With r2SCAN meta-GGA, we obtain for CsNa$_{11}$Th$_6$F$_{36}$ [R3, #146] an incompressibility of 44 GPa.

Calculations on Al$_2$(CN$_2$)$_3$ [C2/m, #12] with r²SCAN+D4 yield a density of 2.51 g/cm^3 and a decomposition energy (negative if stable) of 90 meV per atom.

With r2SCAN meta-GGA, we obtain for Fe3Co4Ga [Im-3m] an E$_f$ of -0.22 eV atom⁻¹.

Calculations on Ag$_2$MgTiS$_4$ [C2/m, #12] with r2SCAN meta-GGA yield a density of 4.12 g/cm^3, a decomposition energy (negative if stable) of 57 meV per atom and an atomization energy per atom of 3.96 eV atom⁻¹.

Calculations on InCr3S6 [R-3] with r2SCAN meta-GGA yield a maximum local moment m$_{max}$ of 2.77 Bohr magnetons, a magnetization of 0.00 T and a ferromagnetic stabilization energy relative to the lowest competing magnetic order of -3 meV per magnetic atom.

With r²SCAN+U, we obtain for La$_2$CoTcO$_6$ [P2$_1$/c, #14] a volume of 12.7 Å^3/atom.

Calculations on LiVMoCl$_6$ [Fdd2, #43] with DFT (PBE) yield an E$_f$ of -1.20 eV atom⁻¹.

With r2SCAN meta-GGA, we obtain for Al2SnTe4 [C2/c] a volume of 33.1 Å^3/atom.